Relaxed structures from a DFT study of interstitial He at the 30° Shockley partial in Si (Fd-3m)

They can include metastable forms and reference structures, such as a clean host or a free molecule. Learned potentials proposed many of the starting structures, and made any amorphous part.

The defect in the dipole's cell (HeSi576), relaxed in r2SCAN:
577
Lattice="20.5541 -18.8822 0.9265 19.5229 18.8822 -0.7957 0 0 15.3992" pbc="T T T"
Si 11.993 9.031 -0.318
Si 27.567 9.825 -0.265
Si 16.5 5.888 -0.15
Si 25.382 6.67 -0.176
Si 25.363 9.019 -0.184
Si 14.233 9.813 -0.201
Si 14.259 12.181 -0.178
Si 16.55 3.532 -0.085
Si 23.226 3.529 -0.072
Si 23.173 5.882 -0.125
Si 18.726 6.666 -0.122
Si 18.708 9.022 -0.137
Si 20.931 9.805 -0.133
Si 20.941 12.162 -0.104
Si 23.16 12.948 -0.131
Si 16.503 12.954 -0.115
Si 23.195 15.305 -0.065
Si 21.018 2.739 -0.046
Si 16.564 15.312 -0.035
Si 18.806 16.103 -0.015
Si 12.379 -0.411 0.14
Si 18.913 -0.398 0.082
Si 14.551 0.389 0.067
Si 21.118 0.386 0.061
Si 12.422 -2.778 0.265
Si 25.757 -2.746 0.253
Si 28.086 -6.661 0.404
Si 10.289 -6.035 0.435
Si 10.284 -3.727 0.436
Si 30.317 -3.45 0.447
Si 30.32 -5.839 0.506
Si 8.049 -6.726 0.555
Si 5.879 -2.773 0.671
Si 32.574 -2.715 0.84
Si 5.952 -0.392 0.848
Si 3.787 0.409 0.94
He 34.96 -1.603 1.016
Si 39.548 -0.41 1.064
Si 37.352 0.384 1.11
Si 4.064 2.764 1.161
Si 6.332 3.53 1.243
Si 32.771 -0.353 1.273
Si 6.376 5.895 1.319
Si 33.114 3.607 1.432
Si 33.133 5.946 1.478
Si 8.625 6.648 1.518
Si 28.7 6.718 1.608
Si 28.688 9.056 1.631
Si 10.875 9.841 1.58
Si 9.186 -0.624 1.716
Si 10.949 2.695 1.68
Si 30.9 2.887 1.653
Si 13.136 5.88 1.681
Si 26.505 5.896 1.737
Si 15.357 9.031 1.738
Si 13.173 3.517 1.762
Si 26.547 3.543 1.788
Si 19.843 5.879 1.811
Si 15.367 6.669 1.759
Si 22.06 6.663 1.801
Si 22.039 9.015 1.788
Si 17.591 9.808 1.785
Si 24.254 9.798 1.751
Si 24.255 12.147 1.775
Si 17.609 12.167 1.814
Si 19.839 12.951 1.831
Si 28.817 -0.377 1.945
Si 24.477 0.39 1.939
Si 17.679 2.743 1.863
Si 24.349 2.744 1.853
Si 19.897 3.525 1.868
Si 19.891 15.308 1.903
Si 22.116 16.106 1.884
Si 15.596 -0.4 2.042
Si 22.272 -0.401 1.977
Si 11.246 0.368 2.036
Si 17.801 0.391 2.004
Si 17.961 -16.126 2.093
Si 20.186 -15.324 2.076
Si 20.238 -12.966 2.148
Si 20.177 -3.536 2.113
Si 15.725 -2.754 2.128
Si 22.395 -2.754 2.118
Si 15.822 -12.158 2.202
Si 22.468 -12.18 2.166
Si 15.822 -9.809 2.228
Si 22.485 -9.82 2.196
Si 18.038 -9.027 2.191
Si 24.718 -9.041 2.244
Si 18.015 -6.674 2.179
Si 24.708 -6.678 2.223
Si 13.571 -5.906 2.242
Si 20.232 -5.89 2.169
Si 13.527 -3.553 2.192
Si 26.899 -3.526 2.221
Si 11.388 -9.065 2.347
Si 26.939 -5.89 2.302
Si 9.171 -2.884 2.327
Si 29.122 -2.703 2.304
Si 30.866 0.632 2.267
Si 29.2 -9.851 2.403
Si 11.376 -6.727 2.37
Si 31.449 -6.66 2.465
Si 6.943 -5.957 2.5
Si 6.962 -3.618 2.546
Si 33.698 -5.907 2.666
Si 7.256 0.366 2.696
Si 33.747 -3.545 2.752
Si 36.042 -2.809 2.87
Si 2.716 -0.407 2.858
Si 0.524 0.397 2.909
Si 36.292 -0.433 3.05
Si 34.116 0.374 3.121
Si 7.477 2.707 3.15
Si 34.198 2.756 3.305
Si 32.028 6.717 3.423
Si 9.747 3.434 3.536
Si 29.788 3.723 3.547
Si 9.752 5.825 3.477
Si 29.786 6.03 3.546
Si 11.992 9.03 3.534
Si 11.987 6.649 3.579
Si 27.582 9.81 3.584
Si 14.317 2.736 3.728
Si 27.651 2.77 3.715
Si 16.494 5.883 3.701
Si 23.182 5.881 3.723
Si 18.721 6.664 3.728
Si 25.393 6.673 3.671
Si 18.707 9.021 3.712
Si 25.369 9.023 3.664
Si 14.231 9.813 3.652
Si 20.932 9.805 3.716
Si 14.253 12.181 3.679
Si 20.947 12.162 3.744
Si 23.169 12.95 3.717
Si 27.689 0.402 3.843
Si 21.026 2.741 3.802
Si 16.543 3.526 3.767
Si 23.234 3.527 3.776
Si 16.501 12.938 3.751
Si 23.218 15.308 3.78
Si 18.8 16.103 3.847
Si 18.955 -0.396 3.92
Si 25.518 -0.399 3.915
Si 14.438 0.386 3.949
Si 21.16 0.388 3.899
Si 16.57 15.291 3.854
Si 21.274 -16.117 3.994
Si 16.881 -15.318 4.04
Si 23.517 -15.322 4.02
Si 19.056 -2.75 4.027
Si 12.226 -0.429 4.046
Si 16.916 -12.961 4.108
Si 23.575 -12.963 4.094
Si 19.136 -12.174 4.082
Si 19.145 -9.817 4.113
Si 21.368 -9.034 4.117
Si 21.349 -6.678 4.103
Si 16.903 -5.892 4.105
Si 23.575 -5.898 4.132
Si 16.848 -3.54 4.052
Si 23.522 -3.542 4.067
Si 12.416 -2.775 4.122
Si 25.741 -2.746 4.108
Si 25.817 -12.187 4.16
Si 12.509 -9.834 4.243
Si 25.843 -9.82 4.183
Si 14.713 -9.029 4.163
Si 14.693 -6.68 4.155
Si 28.083 -9.04 4.3
Si 28.091 -6.66 4.253
Si 10.245 -5.915 4.292
Si 10.226 -3.554 4.299
Si 30.341 -3.452 4.291
Si 8.046 -6.726 4.407
Si 30.329 -5.84 4.351
Si 5.92 -2.792 4.513
Si 6.132 -0.43 4.635
Si 32.625 -2.736 4.666
Si 3.925 0.391 4.743
Si 30.929 0.614 4.722
Si 32.98 -0.404 5.024
Si 39.492 -0.409 4.956
Si 37.299 0.4 5.021
Si 4.083 2.756 5
Si 6.346 3.52 5.076
Si 6.385 5.888 5.159
Si 33.133 3.61 5.25
Si 33.14 5.948 5.322
Si 30.931 2.867 5.374
Si 8.631 6.647 5.363
Si 10.875 9.843 5.431
Si 10.922 2.681 5.545
Si 13.126 5.869 5.534
Si 28.695 6.725 5.508
Si 28.687 9.06 5.506
Si 13.158 3.501 5.616
Si 26.54 3.547 5.64
Si 26.499 5.899 5.595
Si 15.361 6.659 5.61
Si 22.062 6.662 5.647
Si 15.356 9.022 5.587
Si 22.038 9.014 5.637
Si 17.592 9.797 5.637
Si 24.254 9.796 5.6
Si 24.251 12.144 5.63
Si 28.982 -0.357 5.694
Si 17.684 2.745 5.709
Si 24.343 2.745 5.711
Si 19.9 3.526 5.715
Si 19.845 5.88 5.658
Si 17.617 12.153 5.667
Si 19.844 12.948 5.678
Si 19.904 15.307 5.749
Si 22.129 16.106 5.726
Si 15.631 -0.401 5.846
Si 17.827 0.392 5.824
Si 24.44 0.391 5.836
Si 20.182 -15.319 5.933
Si 22.244 -0.403 5.857
Si 17.954 -16.114 5.953
Si 20.235 -12.961 6.001
Si 15.826 -12.156 6.047
Si 22.465 -12.174 6.019
Si 22.486 -9.814 6.046
Si 18.038 -9.026 6.042
Si 18.013 -6.673 6.033
Si 20.23 -5.892 6.022
Si 13.534 -3.556 6.04
Si 20.174 -3.537 5.966
Si 15.731 -2.754 5.969
Si 22.389 -2.755 5.972
Si 11.09 0.349 5.987
Si 15.823 -9.807 6.078
Si 24.72 -9.034 6.095
Si 24.714 -6.67 6.072
Si 13.576 -5.908 6.084
Si 26.949 -5.878 6.148
Si 26.916 -3.51 6.066
Si 29.152 -2.689 6.137
Si 11.388 -9.068 6.173
Si 11.379 -6.731 6.171
Si 29.202 -9.852 6.251
Si 31.445 -6.656 6.319
Si 9.145 -2.874 6.305
Si 6.937 -5.96 6.354
Si 6.945 -3.623 6.424
Si 33.692 -5.899 6.523
Si 33.731 -3.53 6.609
Si 7.092 0.395 6.649
Si 35.995 -2.768 6.688
Si 2.78 -0.406 6.655
Si 0.587 0.398 6.719
Si 36.152 -0.402 6.929
Si 9.142 -0.621 6.96
Si 33.944 0.42 7.037
Si 7.449 2.725 7.02
Si 34.158 2.782 7.163
Si 9.745 5.831 7.331
Si 32.03 6.716 7.269
Si 9.732 3.443 7.392
Si 29.849 3.547 7.379
Si 29.83 5.907 7.386
Si 11.984 6.651 7.429
Si 11.993 9.031 7.382
Si 27.567 9.825 7.435
Si 25.382 6.67 7.524
Si 25.363 9.019 7.516
Si 14.233 9.81 7.499
Si 14.26 12.177 7.522
Si 27.846 0.42 7.634
Si 14.33 2.736 7.575
Si 27.659 2.766 7.557
Si 16.55 3.531 7.615
Si 23.226 3.529 7.628
Si 16.5 5.888 7.55
Si 23.172 5.881 7.575
Si 18.727 6.663 7.578
Si 18.71 9.018 7.565
Si 20.933 9.803 7.567
Si 20.943 12.16 7.596
Si 23.162 12.947 7.569
Si 16.503 12.95 7.587
Si 23.2 15.304 7.635
Si 25.634 -0.396 7.732
Si 21.018 2.739 7.654
Si 16.562 15.31 7.664
Si 18.805 16.105 7.684
Si 21.29 -16.116 7.836
Si 12.38 -0.411 7.84
Si 18.913 -0.398 7.782
Si 14.551 0.389 7.767
Si 21.117 0.386 7.762
Si 16.861 -15.317 7.896
Si 23.53 -15.323 7.86
Si 23.581 -12.964 7.938
Si 19.131 -12.174 7.935
Si 16.84 -3.537 7.904
Si 23.531 -3.536 7.914
Si 19.048 -2.751 7.879
Si 16.908 -12.959 7.96
Si 25.824 -12.193 8.005
Si 19.145 -9.817 7.963
Si 25.845 -9.823 8.03
Si 14.707 -9.033 8.013
Si 21.37 -9.032 7.968
Si 14.682 -6.683 8.007
Si 21.354 -6.675 7.952
Si 16.893 -5.891 7.956
Si 23.581 -5.893 7.981
Si 12.423 -2.779 7.965
Si 25.756 -2.746 7.953
Si 12.494 -9.82 8.093
Si 28.084 -9.039 8.148
Si 28.088 -6.658 8.103
Si 10.289 -6.035 8.134
Si 10.285 -3.727 8.135
Si 30.329 -3.442 8.145
Si 30.324 -5.834 8.205
Si 8.049 -6.726 8.255
Si 5.882 -2.773 8.371
Si 32.6 -2.715 8.533
Si 5.955 -0.392 8.547
Si 3.791 0.41 8.637
Si 39.553 -0.408 8.764
Si 37.362 0.398 8.809
Si 4.066 2.765 8.86
Si 6.333 3.531 8.942
Si 32.82 -0.373 8.978
Si 6.377 5.896 9.018
Si 33.115 3.609 9.13
Si 33.133 5.948 9.176
Si 8.626 6.65 9.218
Si 30.905 2.877 9.35
Si 28.7 6.719 9.308
Si 28.688 9.056 9.331
Si 10.876 9.843 9.279
Si 9.187 -0.624 9.416
Si 10.95 2.695 9.38
Si 13.136 5.88 9.38
Si 26.505 5.896 9.437
Si 15.357 9.03 9.438
Si 13.173 3.517 9.462
Si 26.547 3.543 9.488
Si 19.843 5.878 9.512
Si 15.367 6.668 9.459
Si 22.06 6.662 9.501
Si 22.039 9.015 9.489
Si 17.592 9.805 9.484
Si 24.255 9.798 9.451
Si 24.256 12.147 9.476
Si 17.611 12.164 9.512
Si 19.84 12.951 9.529
Si 28.828 -0.377 9.642
Si 24.477 0.39 9.639
Si 17.679 2.743 9.563
Si 24.349 2.744 9.552
Si 19.897 3.524 9.569
Si 19.893 15.309 9.6
Si 22.118 16.106 9.582
Si 15.596 -0.4 9.741
Si 22.272 -0.401 9.677
Si 11.246 0.368 9.736
Si 17.801 0.391 9.704
Si 17.965 -16.115 9.791
Si 20.191 -15.319 9.775
Si 20.24 -12.962 9.848
Si 20.178 -3.535 9.812
Si 15.725 -2.754 9.828
Si 22.395 -2.753 9.818
Si 15.821 -12.155 9.9
Si 22.47 -12.178 9.866
Si 15.822 -9.807 9.927
Si 22.487 -9.818 9.895
Si 18.038 -9.025 9.89
Si 24.719 -9.039 9.943
Si 18.015 -6.673 9.878
Si 24.709 -6.677 9.922
Si 13.571 -5.906 9.941
Si 20.233 -5.89 9.869
Si 13.527 -3.553 9.892
Si 26.902 -3.525 9.919
Si 11.388 -9.065 10.047
Si 26.94 -5.889 10.001
Si 9.171 -2.884 10.027
Si 29.126 -2.703 10.001
Si 30.888 0.617 9.958
Si 29.201 -9.849 10.102
Si 11.376 -6.727 10.07
Si 31.451 -6.656 10.164
Si 6.944 -5.956 10.2
Si 6.963 -3.618 10.246
Si 33.701 -5.903 10.364
Si 33.746 -3.538 10.44
Si 7.257 0.366 10.396
Si 36.015 -2.773 10.518
Si 2.722 -0.407 10.555
Si 0.534 0.399 10.605
Si 36.291 -0.416 10.725
Si 34.126 0.386 10.823
Si 7.478 2.707 10.85
Si 34.2 2.767 11.004
Si 32.027 6.718 11.121
Si 9.748 3.434 11.236
Si 29.791 3.719 11.242
Si 9.753 5.826 11.177
Si 29.787 6.027 11.243
Si 11.993 9.032 11.233
Si 11.988 6.651 11.278
Si 27.582 9.81 11.284
Si 14.317 2.737 11.428
Si 27.653 2.769 11.414
Si 16.494 5.884 11.401
Si 23.183 5.881 11.423
Si 18.721 6.664 11.428
Si 25.393 6.673 11.371
Si 18.707 9.021 11.412
Si 25.369 9.023 11.364
Si 14.231 9.816 11.352
Si 20.931 9.806 11.416
Si 14.253 12.186 11.378
Si 20.947 12.163 11.443
Si 16.499 12.948 11.439
Si 23.169 12.95 11.416
Si 27.695 0.402 11.54
Si 21.026 2.74 11.502
Si 16.543 3.526 11.467
Si 23.234 3.527 11.476
Si 16.559 15.305 11.508
Si 23.218 15.308 11.479
Si 18.795 16.106 11.537
Si 18.955 -0.396 11.619
Si 25.523 -0.399 11.613
Si 14.438 0.386 11.649
Si 21.16 0.388 11.599
Si 21.278 -16.115 11.692
Si 16.883 -15.309 11.737
Si 23.52 -15.32 11.719
Si 19.056 -2.75 11.727
Si 12.226 -0.428 11.746
Si 16.917 -12.954 11.806
Si 23.576 -12.961 11.794
Si 19.137 -12.171 11.782
Si 19.145 -9.814 11.812
Si 21.369 -9.033 11.817
Si 21.35 -6.676 11.803
Si 16.903 -5.892 11.804
Si 23.576 -5.898 11.831
Si 16.848 -3.539 11.752
Si 23.524 -3.541 11.766
Si 12.416 -2.775 11.822
Si 25.744 -2.746 11.806
Si 25.819 -12.186 11.86
Si 12.509 -9.833 11.942
Si 25.844 -9.819 11.882
Si 14.714 -9.029 11.863
Si 14.693 -6.68 11.855
Si 28.084 -9.038 11.999
Si 28.093 -6.658 11.952
Si 10.245 -5.915 11.992
Si 10.226 -3.554 11.999
Si 30.345 -3.45 11.988
Si 8.046 -6.726 12.107
Si 30.332 -5.838 12.05
Si 5.92 -2.792 12.213
Si 6.133 -0.429 12.335
Si 32.63 -2.73 12.361
Si 3.926 0.392 12.443
Si 30.932 0.614 12.413
Si 39.502 -0.408 12.649
Si 32.983 -0.397 12.719
Si 37.318 0.413 12.69
Si 4.084 2.756 12.7
Si 6.346 3.521 12.776
Si 33.131 3.617 12.949
Si 6.386 5.889 12.859
Si 33.139 5.953 13.021
Si 30.932 2.866 13.071
Si 8.631 6.648 13.063
Si 10.876 9.846 13.13
Si 10.922 2.681 13.245
Si 13.126 5.87 13.234
Si 28.696 6.723 13.206
Si 28.688 9.059 13.204
Si 13.158 3.502 13.316
Si 26.541 3.547 13.338
Si 26.5 5.899 13.294
Si 15.361 6.661 13.309
Si 22.062 6.662 13.347
Si 15.356 9.025 13.286
Si 22.038 9.015 13.336
Si 17.59 9.803 13.334
Si 24.253 9.796 13.3
Si 24.251 12.145 13.329
Si 28.986 -0.357 13.392
Si 17.684 2.745 13.409
Si 24.344 2.745 13.41
Si 19.9 3.526 13.415
Si 19.845 5.88 13.358
Si 17.613 12.163 13.361
Si 19.843 12.951 13.376
Si 19.898 15.308 13.443
Si 22.125 16.107 13.423
Si 15.631 -0.4 13.546
Si 17.827 0.392 13.524
Si 24.441 0.391 13.533
Si 17.959 -16.104 13.646
Si 20.187 -15.314 13.631
Si 22.246 -0.403 13.556
Si 20.238 -12.957 13.701
Si 15.827 -12.155 13.747
Si 22.467 -12.172 13.718
Si 22.487 -9.813 13.746
Si 18.039 -9.025 13.742
Si 18.014 -6.673 13.732
Si 20.23 -5.891 13.722
Si 13.534 -3.556 13.74
Si 20.174 -3.537 13.665
Si 15.731 -2.754 13.669
Si 22.39 -2.755 13.671
Si 11.089 0.349 13.686
Si 15.823 -9.806 13.778
Si 24.721 -9.033 13.795
Si 24.715 -6.67 13.771
Si 13.576 -5.909 13.784
Si 26.949 -5.878 13.847
Si 26.917 -3.511 13.764
Si 29.152 -2.69 13.835
Si 11.388 -9.068 13.872
Si 11.379 -6.731 13.871
Si 29.203 -9.851 13.951
Si 31.448 -6.652 14.018
Si 9.144 -2.874 14.005
Si 6.937 -5.959 14.054
Si 6.944 -3.622 14.124
Si 33.693 -5.888 14.223
Si 33.734 -3.517 14.309
Si 36.016 -2.763 14.354
Si 2.779 -0.405 14.354
Si 0.586 0.398 14.419
Si 7.091 0.395 14.35
Si 36.171 -0.38 14.58
Si 9.141 -0.621 14.66
Si 33.943 0.429 14.727
Si 7.448 2.725 14.72
Si 34.155 2.788 14.859
Si 9.745 5.831 15.031
Si 32.03 6.716 14.97
Si 9.732 3.443 15.092
Si 29.848 3.548 15.076
Si 29.83 5.908 15.085
Si 11.984 6.651 15.129
Si 27.846 0.42 15.331
Si 14.33 2.737 15.274
Si 27.659 2.766 15.256
Si 25.634 -0.396 15.431
Si 21.289 -16.116 15.536
Si 16.862 -15.32 15.596
Si 23.529 -15.324 15.56
Si 23.581 -12.964 15.637
Si 19.131 -12.174 15.634
Si 16.84 -3.538 15.604
Si 23.531 -3.536 15.613
Si 19.048 -2.751 15.578
Si 16.909 -12.962 15.66
Si 25.823 -12.193 15.704
Si 19.145 -9.817 15.663
Si 25.844 -9.824 15.73
Si 14.708 -9.033 15.713
Si 21.37 -9.033 15.668
Si 14.683 -6.683 15.707
Si 21.354 -6.675 15.652
Si 16.893 -5.892 15.656
Si 23.581 -5.894 15.68
Si 12.494 -9.819 15.793
Si 28.082 -9.041 15.848
